First-principles data

formula & method & remark & result \\
\hline
YSb(100) grown on triclinic HfZrO$_4$(110) [baddeleyite (110)] & r2SCAN+rVV10 & this method failed a lab check: work of separation & work of separation 0.93 J m⁻² \\
Zr$_{0.8}$Ta$_{0.2}$O$_{2.1}$–GaN interface & r2SCAN with hybrid band edges & a learned potential made the glass; this method failed a lab check: barrier for electrons & ΔE$_c$ (Zr$_{0.8}$Ta$_{0.2}$O$_{2.1}$ minus GaN) 1.347 eV \\
MoRh$_3$ on top of O-terminated diamond(001) & r2SCAN with HSE06 band edges & this method failed its lab check & electron barrier height 3.25 eV; hole barrier height 2.05 eV \\
B-terminated HfB$_2$(0001)/Al(001) interface & r2SCAN+rVV10 & - & work of separation 3.54 J m⁻²; work of adhesion W$_{ad}$ (at most 2γ_metal) 2.39 J m⁻²; Young's contact angle 0 deg; equilibrium interfacial distance d$_0$ 1.82 Å \\